{"compound": "(1 0 0) Zr2Ta2WC5 surface", "space_group": "C2/m", "system": "4.6 Å thick film", "method": "HSE06", "density of states within about 0.2 eV of the Fermi level [states/eV per atom]": 0.365}
{"compound": "Sc2ZnAl", "space_group": "P4/mmm", "method": "r²SCAN", "density of states within about 0.2 eV of the Fermi level [states/eV per atom]": 0.565, "mean Fermi velocity [10⁵ m/s]": 3.859}
{"compound": "(1 0 0) Y4InSe3 surface", "space_group": "I4/mmm", "system": "5.8 Å thick film", "method": "HSE06", "remark": "doubtful", "density of states within about 0.2 eV of the Fermi level [states/eV per atom]": 0.407}
{"compound": "(1 1 0) HfTa5Mo4 surface", "space_group": "P4/mmm", "system": "4.5 Å thick film", "method": "r2SCAN+rVV10", "remark": "doubtful", "density of states within about 0.2 eV of the Fermi level [states/eV per atom]": 1.054}
{"compound": "MnCo4Ni4", "system": "slab model of the (100) surface, about 11 Å thick, orientation given in the ordered crystal's axes, with iron in place of the outermost nickel", "method": "vdW-DF2", "density of states within about 0.2 eV of the Fermi level [states/eV per atom]": 1.475, "spin polarisation near the Fermi level [%]": -33.68, "largest spin moment on one atom [μB]": 2.745}
{"compound": "SrRuRhP2", "space_group": "I-4m2", "method": "HSE03", "density of states within about 0.2 eV of the Fermi level [states/eV per atom]": 0.274}
{"compound": "TiCoAl2", "space_group": "R-3m", "system": "(11-20) surface, 4.1 Å film", "method": "PBEsol", "density of states within about 0.2 eV of the Fermi level [states/eV per atom]": 1.200, "spin polarisation near the Fermi level [%]": -13.73, "largest spin moment on one atom [μB]": 1.312}
{"compound": "CaCo4As2", "system": "slab model of the (100) surface, about 14 Å thick, orientation given in the ordered crystal's axes, with phosphorus in place of the outermost arsenic", "method": "PBEsol", "density of states within about 0.2 eV of the Fermi level [states/eV per atom]": 1.020, "spin polarisation near the Fermi level [%]": -14.49, "largest spin moment on one atom [μB]": 1.214}